First-principles data

InGaZnO$_{4}$ quenched into the amorphous state at 270 K ps⁻¹, Zn atom (bonded to 4 O; 1.85 Å from the defect) at an O vacancy (charge +2; the missing O was bonded to 1 In and 2 Zn; nearest metals Zn at 1.9 Å, Zn at 2.3 Å, In at 2.4 Å, Zn at 3.3 Å and In at 3.3 Å); DFT-r2SCAN (remark: such values missed their lab check; a learned potential made the glass); quadrupole coupling C_Q of ⁶⁷Zn: 34.0 MHz; field-gradient asymmetry η: 0.47
a-Ga-Zn-O (cation ratio Ga:Zn = 1:1), Zn atom (bonded to 4 O at 1.85 to 2.04 Å), quenched structure 1, no defects; HSE06 on r2SCAN geometries (remark: such values missed their lab check; a learned potential made the glass); quadrupole coupling C_Q of ⁶⁷Zn: -21.2 MHz
a-In-Zn-O (cation ratio In:Zn = 1:3), Zn atom (neighbours O at 1.92, 1.94 and 2.09 Å; H at 1.76 Å; nearest metal Zn at 2.95 Å; 1.76 Å from the defect) at an O vacancy holding two H (charge +2; as one H on metal and a hydroxyl; the missing O was bonded to 3 In and 1 Zn; nearest metals Zn at 2.1 Å, In at 2.1 Å, In at 2.2 Å, In at 2.7 Å and Zn at 2.8 Å); HSE06 on r2SCAN geometries (remark: such values missed their lab check; a learned potential made the glass); quadrupole coupling C_Q of ⁶⁷Zn: 24.9 MHz; field-gradient asymmetry η: 0.77
amorphous indium gallium zinc oxide with an atomic ratio of In:Ga:Zn = 5:1:6, Zn atom (bonded to 4 O; 3.77 Å from the defect) at an O vacancy holding one H (charge -1; as H on metal; the missing O was bonded to 1 In, 1 Ga and 1 Zn; nearest metals Ga at 1.6 Å, In at 2.2 Å, Zn at 2.9 Å, In at 3.3 Å and In at 3.5 Å); HSE06 on r2SCAN geometries (remark: such values missed their lab check; a learned potential made the glass; it may ionize in a larger cell; metals trap two of the electrons, and in HSE06 such forms are almost never as stable as charge +1; the sign means little, as η is near 1); quadrupole coupling C_Q of ⁶⁷Zn: 19.4 MHz
amorphous indium gallium zinc oxide with an atomic ratio of In:Ga:Zn = 2:1:2, Zn atom (bonded to 4 O; to 5 O without the defect; 2.30 Å from the defect) at an O vacancy holding two H (charge +2; as one H on metal and a hydroxyl; the missing O was bonded to 3 In and 1 Ga; nearest metals Ga at 1.8 Å, In at 2.3 Å, In at 2.5 Å, In at 2.5 Å and Ga at 3.6 Å); LAK on r2SCAN geometries (remark: such values missed their lab check; a learned potential made the glass); quadrupole coupling C_Q of ⁶⁷Zn: -11.6 MHz
amorphous indium gallium zinc oxide with an atomic ratio of In:Ga:Zn = 5:1:3, Zn atom (bonded to 4 O; 3.39 Å from the defect) at an O vacancy (charge 0; the missing O was bonded to 1 Ga and 2 Zn; nearest metals Ga at 1.6 Å, Zn at 1.7 Å, Zn at 1.7 Å, Zn at 3.0 Å and Zn at 3.2 Å); LAK on r2SCAN geometries (remark: such values missed their lab check; a learned potential made the glass); quadrupole coupling C_Q of ⁶⁷Zn: 13.9 MHz
a-Ga-Zn-O (cation ratio Ga:Zn = 1:2), Zn atom (bonded to 4 O at 1.92 to 2.04 Å), quenched structure 2, no defects; r2SCAN with semicore states (remark: such values missed their lab check; a learned potential made the glass); quadrupole coupling C_Q of ⁶⁷Zn: 19.7 MHz
amorphous indium gallium zinc oxide with an atomic ratio of In:Ga:Zn = 4:2:3, Zn atom (bonded to 5 O at 1.99 to 2.14 Å), quenched structure 1, no defects; HSE06 on r2SCAN geometries (remark: such values missed their lab check; a learned potential made the glass); quadrupole coupling C_Q of ⁶⁷Zn: -10.3 MHz
amorphous indium gallium zinc oxide with an atomic ratio of In:Ga:Zn = 1:1:2, Zn atom (neighbours O at 1.88, 1.88 and 1.97 Å; nearest metal Zn at 2.84 Å; 2.76 Å from the defect) at an O vacancy (charge +2; the missing O was bonded to 1 In and 3 Zn; nearest metals In at 2.1 Å, Zn at 2.3 Å, Zn at 2.5 Å, Zn at 2.8 Å and Ga at 3.4 Å); DFT-r2SCAN (remark: such values missed their lab check; a learned potential made the glass); quadrupole coupling C_Q of ⁶⁷Zn: 54.3 MHz; field-gradient asymmetry η: 0.17
amorphous indium gallium zinc oxide with an atomic ratio of In:Ga:Zn = 1:1:4, Zn atom (bonded to 4 O; 3.65 Å from the defect) at interstitial H (charge -1; as H on metal; nearest metals In at 1.8 Å, In at 2.0 Å, Zn at 3.0 Å, Zn at 3.0 Å and Zn at 3.2 Å); LAK on r2SCAN geometries (remark: such values missed their lab check; a learned potential made the glass; usually not the lowest form at this charge; includes a lasting rearrangement of the glass); quadrupole coupling C_Q of ⁶⁷Zn: -23.9 MHz
amorphous In-Ga-Zn oxide (In:Ga:Zn = 1:3:2), Zn atom (bonded to 5 O at 2.02 to 2.37 Å), defect-free, quenched sample 5; DFT-r2SCAN (remark: such values missed their lab check; a learned potential made the glass); quadrupole coupling C_Q of ⁶⁷Zn: 19.2 MHz; field-gradient asymmetry η: 0.47
a-In-Zn-O (cation ratio In:Zn = 1:2), Zn atom (bonded to 4 O at 1.88 to 2.05 Å), quenched structure 2, no defects; DFT-r2SCAN (remark: such values missed their lab check; a learned potential made the glass); quadrupole coupling C_Q of ⁶⁷Zn: -26.3 MHz; field-gradient asymmetry η: 0.56